With DFT (r2SCAN), we obtain for Ga2Al2Hf3Sn2O16 (C2/m) an E_form of -2.84 eV per atom.
With DFT (r2SCAN), we obtain for the Hf-Ga compound HfGa (P4/mmm) an E_form of -0.44 eV per atom.
With DFT (r2SCAN), we obtain for NaNbSiO5 (Pnma) an E_form of -2.84 eV per atom.
With rev-vdW-DF2, we obtain for the barium nitride Ba2N (P-6m2) an E_form of -0.42 eV per atom.
Calculations on NaCl-type HgS with DFT (r2SCAN) yield an E_form of -0.06 eV per atom. As measured, HgS (α (cinnabar), P3121) has a formation enthalpy of -58.2 kJ/mol (298 K).
Calculations on the magnesium rhodium boride Mg2Rh2B (Cmmm) with DFT (r2SCAN) yield an E_form of -0.55 eV per atom.
Calculations on Lu4SnGe2O12 (C2/m) with hybrid DFT (HSE06) yield an E_form of -2.78 eV per atom.
With r2SCAN+rVV10, we obtain for CoAsS (Pca21) an E_form of -0.52 eV per atom.
With DFT (r2SCAN), we obtain for Ba2SrC6F5 (P3m1) an E_form of -2.24 eV per atom.
Calculations on Co2NiSi6 (P-3m1) with DFT (r2SCAN) yield an E_form of -0.42 eV per atom.
With DFT (r2SCAN), we obtain for the cadmium indium titanium oxide CdIn2TiO6 (R3) an E_form of -2.15 eV per atom.
With r2SCAN+rVV10, we obtain for Te8S (C2) an E_form of 0.01 eV per atom.
With r2SCAN+rVV10, we obtain for LaInBiAs (P21/m) an E_form of -0.82 eV per atom.
With DFT (r2SCAN), we obtain for ZnAlAsSe (Pmm2) an E_form of -0.70 eV per atom.
Calculations on Li2PbSiTe4 (I-42m) with HSE06+D3 yield an E_form of -0.56 eV per atom.
With r2SCAN+rVV10, we obtain for 2H-LiTaSe2 (P63/mmc) an E_form of -1.16 eV per atom.
Calculations on BeTaNF4 (P4/nmm) with r2SCANh yield an E_form of -2.81 eV per atom.
Calculations on the lanthanum palladium oxide La3Pd2O6 (I4/mmm) with DFT (r2SCAN) yield an E_form of -2.65 eV per atom.
Calculations on GeO2 (C2/c) with DFT (r2SCAN) yield an E_form of -1.71 eV per atom. When GeO2 (phase not stated) is measured, the formation enthalpy is -538 kJ/mol, or -1.86 eV/atom (298 K).
Calculations on Sn2B3N3F4 (P1) with hybrid DFT (HSE06) yield an E_form of -1.77 eV per atom.
Calculations on MgPo (R-3m) with r2SCAN+rVV10 yield an E_form of -0.71 eV per atom.
With r2SCAN+D4, we obtain for the platinum telluride PtTe (P63mc) an E_form of -0.35 eV per atom.
With DFT (r2SCAN), we obtain for Sc2WC2N (P63/mmc) an E_form of -1.02 eV per atom.
Calculations on Mg3(SeO4)2F2 (P21/c) with hybrid DFT (HSE06) yield an E_form of -1.91 eV per atom.